Calculated properties

formula & space group & system & theory & remark & E$_f$ [eV] \\
\hline
rock-salt PbSe & Fm-3m & neutral Ar interstitial, 32-atom cell, Pb-rich & MACE-MPA-0 (machine-learned potential) & - & 1.26 \\
YSc$_3$In$_3$N$_7$ & Cm & neutral missing In atom (site 1 of 3), 42-atom cell, from the pure elements & SCAN+rVV10 & doubtful: it includes the strain energy of another functional's geometry & 5.45 \\
HfTi$_3$Zn$_8$ & P3m1 & neutral missing Zn atom (site 3 of 4), 36-atom cell, from the pure elements & AM05 & doubtful: it includes the strain energy of another functional's geometry & 2.42 \\
Pt$_4$Sn & C2/c & neutral Pt-on-Sn antisite, 30-atom cell, Pt-rich & r2SCAN+SOC & doubtful: it includes the strain energy of another functional's geometry & 0.60 \\